orthorhombic BaPd(010) with a cubic TaC(100) overlayer by r2SCAN+rVV10 → work of interfacial separation 0.92 J/m2, shortest nearest-neighbor distance across the interface 3.03 angstrom, work function of TaC minus that of BaPd 1.42 eV
VPt2 on AlGaN2(000-1) by DFT (r2SCAN) → interfacial energy 2.10 J/m2
R-3m Sb(0001) on P63/mmc Ti3AlC2(0001) by r2SCAN+rVV10 → work of interfacial separation 2.17 J/m2, shortest nearest-neighbor distance across the interface 2.65 angstrom, work function of Sb minus that of Ti3AlC2 -0.78 eV
SrSi on GaN(0001) by DFT (r2SCAN) → interfacial energy 0.71 J/m2
crystalline Ta3MoN4/a-ZrO2 stack, interfacial oxygen 4.5 nm⁻² by DFT (r2SCAN) (remark: a learned potential made the glass; this method failed its lab check) → effective workfunction Φ_eff 4.353 eV
tetragonal Cu2HgGeS4(110) on cubic SrSe(100) by r2SCAN+rVV10 with HSE06 band edges → Ev(Cu2HgGeS4) - Ev(SrSe) 0.02 eV, Ec(Cu2HgGeS4) - Ec(SrSe) -1.84 eV
IrGa on β-Ga2O3(010) by r2SCAN with HSE06 band edges (remark: this method failed its lab check) → ΦBn 0.35 eV, ΦBp 3.83 eV
Bi on CdZnTe2(110) by r2SCAN with HSE06 band edges (remark: this method failed a lab check: a barrier's change between two contacts on one III–V crystal; this method failed a lab check: a barrier's change between two nitrides or other such compounds on Si or Ge) → ΦBn 0.77 eV, ΦBp 0.70 eV
orthorhombic AlO2H(100) with a cubic ZrN(100) overlayer by r2SCAN+rVV10 → shortest nearest-neighbor distance across the interface 1.69 angstrom, interfacial dipole energy 0.18 eV
C2/c Cu6Sn5(100) on I41/amd TiO2(101) by r2SCAN+rVV10 → shortest nearest-neighbor distance across the interface 1.94 angstrom, interfacial dipole energy -0.60 eV
cubic Yb(111)/trigonal Ge2Sb2Te5(0001) stack by r2SCAN+rVV10 with HSE06 band edges (remark: this method failed a lab check: a barrier's change between two metals on one substrate) → ΦBn -0.26 eV, ΦBp 0.59 eV
Mo(110)/MgTiO3(10−14) (ilmenite type) by r2SCAN+rVV10 → interfacial spacing d 1.47 angstrom